Computed values

| formula | system | functional | remark | result |
|---|---|---|---|---|
| bare Ti(0001) | ordered monolayer of the thiol C10H5F17S (R-SH → RS* + ½ H2, R = 1H,1H,2H,2H-perfluorodecyl), 3.37 molecules per nm², 1 per cell | rev-vdW-DF2 | r2SCAN+rVV10's magnetism here may be an artefact; without spin, though the layer may be magnetic | number of gauche torsions along the tails, Ng 1 per cell; average number of molecule–surface bonds 4 per molecule; average length of the bonds between the molecule's sulfur and surface titanium 2.58 angstrom |
| (0001) face of beta-Si₃N₄ covered with 6.0 OH and 6.0 NH per nm² | ordered monolayer of the aminosilane C10H16F9NSi (O-H* + R-SiMe2(NMe2) → O-SiMe2R* + HNMe2, R = 1H,1H,2H,2H-perfluorohexyl), 2 molecules/nm², 1 per cell | rev-vdW-DF2 | - | number of gauche torsions along the tails, Ng 0 per cell; average number of molecule–surface bonds 1 per molecule; bond distance between the adsorbate Si and the surface O 1.68 angstrom |
| (111) face of bare gold | ordered monolayer of the amine C18H39N (R-NH2 → RNH2*, R = octadecyl), 3.92 molecules/nm², 2 per cell | rev-vdW-DF2 | without the herringbone reconstruction; not every molecule is bonded to the surface | number of gauche torsions along the tails, Ng 0 per cell; average number of molecule–surface bonds 0.5 per molecule; bond distance between the adsorbate N and the surface Au 2.30 angstrom |
| bare AlN(101̄0) surface | ordered monolayer of the carboxylic acid C12H24O2 (R-COOH → RCOO* + H*, R = undecyl, H* on a surface anion), 2.59 molecules/nm², 2 per cell | rev-vdW-DF2 | - | number of gauche torsions along the tails, Ng 0 per cell; average number of molecule–surface bonds 2 per molecule; average length of the bonds between the molecule's oxygen and surface aluminum 1.88 angstrom |
| clean rutile TiO₂(110) slab | ordered monolayer of the thiol C11H24OS (R-SH → RS* + H*, R = 11-hydroxyundecyl, H* on a surface anion), 2.61 molecules/nm², 1 per cell | rev-vdW-DF2 | sensitive to the slab's thickness | number of gauche torsions along the tails, Ng 0 per cell; average number of molecule–surface bonds 1 per molecule; bond distance between the adsorbate S and the surface Ti 2.41 angstrom |